Computed values

- zinc blende InP, indium antisite on the phosphorus site, charge -1, spin 1/2, about Cs symmetry, nucleus: P with 4 In at 2.54 to 2.57 Å, 4.32 Å from the atom with the most spin: PBEsol on HSE06 geometries (remark: the isotropic part lacks core polarization; in a test radical the isotropic part was over 25% off the all-electron value) ³¹P isotropic hyperfine interaction a_iso 37.3 MHz, ³¹P anisotropic hyperfine coupling constant b (A∥ = a + 2b) 11.9 MHz